DFT results

NiPtO3 (space group P21/c) by r²SCAN+U -> calculated band gap Eg 1.91 eV
GeSi11As (space group No. 8), non-spin-polarized by hybrid DFT (HSE06) -> calculated minimum direct energy gap 0.82 eV, crystallographic density Dx 2.82 g/cm^3
Ti3W2Si3 (space group P63/mcm) by DFT (r2SCAN) -> magnetic moment per atom 0.00 Bohr magnetons per atom
Sr2PbHfSi2O10 (space group No. 2), neutral missing O atom (VO) by DFT (r2SCAN) -> total magnetic moment change ΔM upon vacancy formation 0.00 μ_B
Cu16Cd8ThSi7Te32 (space group No. 111) by HSEsol -> crystallographic density Dx 5.99 g/cm^3, E_hull (compound itself excluded from the hull) 36 meV atom⁻¹
Cs2AgCuTeS (space group No. 10) by HSE06+D3 -> magnetic moment per atom 0.00 Bohr magnetons per atom
monoclinic HfO2 (space group No. 14), (111) surface by DFT (r2SCAN) -> surface energy 1.47 J/m2
Pd4Pb (space group No. 166), (20-25) surface by DFT (r2SCAN) -> surface energy 1.13 J/m2